Simulation summary

With RPBE at r2SCAN's lattice, we obtain for a N_O-Sn_Si pair in low quartz (SiO2) (charge state 0, C1 symmetry) a N–Si bond length at the defect of 1.730 angstrom.
With r2SCAN+rVV10, we obtain for a surface N atom (bonded to 2 Si, and to Hf of the adsorbate; 1.4 Å below the adsorbate-free surface's top heavy atom) beside the adsorbed product of the step Hf-N-H* + Ti(NMe2)4 → Hf-N-Ti(NMe2)3* + HNMe2 (earlier: HfCl4 binds at N-H and loses Cl as HCl, then NH3 replaces the grafted group's Cl with NH2, releasing HCl (three times)) on β-Si3N4(0001) with 6.0 NH2 and 6.0 NH per nm² (coverage 0.67 per nm²) (remark: the product may have lower forms) a N–Si bond length of 1.69 angstrom and a r(N_surf–Hf_ads) of 2.19 angstrom.